First-principles data

[hybrid DFT (HSE06)] wurtzite gallium mononitride, Ti_Ga, lowest-energy configuration for each charge state (remark: not checked against measurements): relaxation volume (charge 0) = 3.4 Å³, slope of the formation energy with tensile biaxial strain in the (001) plane (charge 0) = -90 meV/%, slope of the formation energy with tensile strain under uniaxial stress along [100] (charge 0, minimum over orientations) = -37 meV/%, slope of the formation energy with tensile strain under uniaxial stress along [100] (charge 0, maximum over orientations) = -18 meV/%
[r²SCAN on HSE06 geometries] monoclinic gallium sesquioxide, V_O-N_O associate, charge +2, spin 1/2, on the O site with 4 Ga at a mean 2.01 Å and the O site with 3 Ga at a mean 1.87 Å, about C1 symmetry, nucleus: Ga with 4 O at 1.83 to 1.87 Å, 3.33 Å from the atom with the most spin: quadrupole coupling eQVzz/h of ⁶⁹Ga = -16.5 MHz, net spin on the atom (in its Voronoi cell) = -0.001 electrons
[HSE06 (relaxed in HSE06)] peroxide-type STH defect (q = +2) in a-InGaZnO (In/Ga/Zn = 1/4/1), localized within a few Å of an O site at the valence band maximum, originally coordinated by one Ga (1.90 Å) and two Zn (1.91, 1.98 Å) (remark: a learned potential made the glass; not checked against measurements, and a related check on crystals missed; one site in one model; includes a lasting rearrangement of the glass): effective correlation energy U = -0.34 eV
[r²SCAN+rVV10 on r²SCAN geometries] a-SiO₂ (1 OH : 6 Si) with a single La interstitial, charge q = +3, EF − E_VBM = Eg/2, mean of the per-cell minimum-energy sites (remark: not checked against measurements; the glass is a bond-switching model): solution energy (against bulk La) = -1.40 eV, solution energy (against a free La atom) = -5.62 eV
[PBE0-D3(BJ)] the gas-phase reaction SeMe(NCO) → SeMe + NCO: Se-N distance to the leaving ligand in the reactant = 1.837 Å, total Wiberg-Mayer bond order to the leaving ligand = 0.85, relaxed force constant of the bond that breaks = 281 N/m, Bader charge on the leaving ligand in the reactant = -0.52 e, electronic dissociation energy to unrelaxed fragments = 282 kJ/mol
[r²SCAN+rVV10//rev-vdW-DF2] CNC(CH2)NC adsorbed on Ru(0001) (remark: the same calculation in rev-vdW-DF2 missed its lab check): formation energy (against CH4(g), NH3(g) and H2(g)) = 5.84 eV
[rev-vdW-DF2] F in place of one Ta atom 3.3 Å below the Si-terminated TaSi2(10-12) surface, F relaxes off the site (remark: a host atom moved far off its site; metastable, as the impurity lies lower away from the site): height of F above the clean surface's top atoms = -2.23 Å, displacement of F from the lattice site = 1.38 Å, distance from F to the nearest Si = 1.82 Å, Bader charge of F = -0.89 e, largest displacement of a host atom = 1.39 Å
[HSE06 on r²SCAN+rVV10 geometries] isolated slab with 3 metal-atom layers built from bulk P42/nmc HfO₂ in the (001) orientation, indices based on a 3.6 × 3.6 × 5.2 Å unit cell, bare surfaces, symmetry preserved (remark: this method missed its lab check; keeps its phase only while its symmetry is held; the k-mesh can miss a band edge): ionisation energy (from the bulk band edge, mean of both faces) = 8.80 eV